Calculated properties

C diffusion along the coincidence interface of W(001) with TiN(001) (surface cell ratio 8:9, misorientation 45°, ε1 = -0.2% and ε2 = -0.2% in TiN) was studied in r2SCAN (remark: this method missed its lab check; an idealized interface), where its E_seg relative to the most stable bulk W site (negative = bound) equals -2.70 eV. Within RPBE, grain boundary diffusion of N in bcc W along the Σ5(210)[001] symmetric tilt boundary (remark: the same calculation in r2SCAN missed its lab check) is found to have an E_seg relative to the most stable bulk W site (negative = bound) of -2.76 eV.